Calculated properties

compound & space group & method & calculated Kane energy parameter of the lowest vertical band-to-band transition [eV] \\
\hline
2H-MoTe$_{2}$ & - & r2SCAN & 1.40 \\
Al$_{2}$SiTe & I-42d & r2SCAN & 0.00 \\